Simulation summary

H$_{3}$AsO$_{3}$ (R3, #146) by HSE06 -> net magnetic moment μ 0.00 Bohr magnetons per atom